First-principles data

formula; space group; system; theory; remark; result
tetragonal InTe; I4/mcm; -; r2SCAN+rVV10; -; "elongation of the equilibrium shape 1.73; flatness of the equilibrium shape 1; share of the equilibrium shape on its main form of face 31 %; mean surface energy of the equilibrium shape 0.35 J/m²; formation energy of a 5 nm particle -0.280 eV per atom; sphericity of the equilibrium shape 0.93"
Sc₂CSe; R3̄m; -; HSE06; -; volume 16 Å³ per atom
Pt₃Cr(SO₄)₄; P1̄; -; HSE06; -; computed band gap 3.8 eV
La₃Mg₄In₄; Immm; -; r²SCAN; -; volume 27 Å³ per atom
NbRu; P4/mmm; (211) surface; r²SCAN; -; surface energy 2.2 J/m²
La₂MnN₃; P1; -; r²SCAN; -; formation energy -1.3 eV per atom
Pt₅B₂; C2/c; -; r2SCAN+rVV10; -; volume 13 Å³ per atom
Na₂₄Er₇BiBr₄₈; P1̄; -; r2SCAN+rVV10; -; "density 4.21 g/cm³; energy above competing phases 9 meV/atom"
silver ditungstate (Ag₂W₂O₇); P1̄; -; r²SCAN; -; "density 7.68 g/cm³; energy above competing phases -7 meV/atom; cohesive energy 5.52 eV/atom"
SrGeSe₂(100); P2₁/c; -; HSE06, as a correction to r2SCAN+rVV10; -; "ionisation energy by HSE06 6.53 eV; electron affinity by HSE06 4.34 eV"
Er₆CoTe₂(031); Amm2; treated as non-magnetic; PBEsol; -; surface energy 1.0 J/m²
Co₄Pd₃; R3̄m; -; r²SCAN; -; magnetic moment 1.2 μB per atom
Ni₂Si₃; P6₃/mmc; -; r²SCAN; -; computed band gap 0.0 eV
Ba₆Ru₃O₁₄; P3; -; r²SCAN; -; "density 5.43 g/cm³; energy above competing phases 99 meV/atom; cohesive energy 5.22 eV/atom; states at Fermi level 0.39 per eV per atom"
Gd₃Si₂O₈Br; Pnma; -; HSE06; -; computed band gap 5.7 eV
Cs3In2I7; I4/mmm; -; r2SCAN+rVV10; -; formation energy -1.2 eV per atom
Li₂Cr₃SbO₈; P6₃mc; -; r2SCAN+U; -; magnetic moment 0.0 μB per atom
TiWTc₂; Fm3̄m; -; r²SCAN; -; magnetic moment 0.0 μB per atom
BaGa₂Sb₂; Pnma; -; r2SCAN+rVV10; -; formation energy -0.7 eV per atom
inverse spinel MgGa2O4; Imma; interstitial H; r²SCAN; may include the filling of a band; binding energy of one added H atom -2.23 eV
ScTi2PtN; I4/mcm; (100) surface; r²SCAN; -; work function 3.1 eV
potassium beryllium phosphate (KBePO₄); Pna2₁; (010) slab; r²SCAN; -; surface energy 0.6 J/m²
Sc₂CS; R3̄m; -; r2SCAN+rVV10; -; magnetic moment 0.0 μB per atom
Ca₂Ni₁₆Ga(213̄1); R3m; -; r²SCAN; -; surface energy 1.9 J/m²
chalcopyrite zinc silicon phosphide; -; -; r2SCAN, for its lowest face; -; "surface energy 0.97 J/m²; ionisation energy of the face 5.79 eV"
Li₁₆CuFe₈B₇O₃₂; C2; -; HSE06; -; "density 3.28 g/cm³; energy above competing phases 62 meV/atom"
Y₃VO₆; Cmc2₁; -; r2SCAN+U; -; bulk modulus 145 GPa
Ba16NiGe16Si15; R3; -; r²SCAN; -; magnetic moment 0.0 μB per atom
MgZn₂Se₃; Cc; -; r²SCAN; -; magnetic moment 0.0 μB per atom
Al4V2O9; P-3c1; -; r2SCANh; -; "largest atomic moment 1.53 μB; magnetisation 0.00 T; lead of parallel spins over the best other order -2 meV per magnetic atom"
Ga₈P₈PoSe₃₁; P1; -; optB86b-vdW; -; formation energy -0.2 eV per atom
HgCd2Se2S; Cmc21; -; a learned potential, on slabs that it relaxed and DFT didn't; -; "mean surface energy of the equilibrium shape, from slabs that a learned potential relaxed and DFT didn't 0.47 J/m²; share of the equilibrium shape on its main form of face, from slabs that a learned potential relaxed and DFT didn't 29 %; flatness of the equilibrium shape, from slabs that a learned potential relaxed and DFT didn't 1.032; elongation of the equilibrium shape, from slabs that a learned potential relaxed and DFT didn't 1.56; sphericity of the equilibrium shape, from slabs that a learned potential relaxed and DFT didn't 0.92"